Calculated properties

Cu2HgSnTe4 (space group I-42m) was studied in DFT (PBEsol), where its volume equals 29.5 Å³/atom. Mg2CdZn2S5 (space group I-4m2) was studied in hybrid DFT (HSE06), where its calculated minimum direct energy gap equals 3.389 eV.